Compound & Symmetry & Method & Result \\
\hline
Pd2AuBi4 & R-3m & r²SCAN+rVV10 & first-neighbor distance r(Pd–Au) 2.77 Å; first-neighbor distance r(Pd–Bi) 2.81 Å \\
Y5Pd2Te & I4/mcm & r2SCAN meta-GGA & ε′(633 nm) -4.3; imaginary permittivity ε″ at 633 nm 13 \\
Zr2TiNiPd3As4 & Pm & r2SCAN meta-GGA & N_4d(E_F) of Zr in states/(eV·Zr atom) 0.19; N_3d(E_F) of Ti in states/(eV·Ti atom) 0.41; N_3d(E_F) of Ni in states/(eV·Ni atom) 0.17; N_4d(E_F) of Pd in states/(eV·Pd atom) 0.062; N_4s(E_F) of As in states/(eV·As atom) 0.003; N_4p(E_F) of As in states/(eV·As atom) 0.068 \\
Rb3Bi2PuTe6 & C2/m & r²SCAN+rVV10 & max. atomic-sphere spin moment m_s 4.98 μB \\